First-principles data

| Crystal | Symmetry | measured | Functional | Theoretical Eg [eV] |
|---|---|---|---|---|
| OZn | F-43m, #216 | band gap = 3.27 eV (zinc blende) | DD-RSH-CAM with spin-orbit coupling | 3.8 |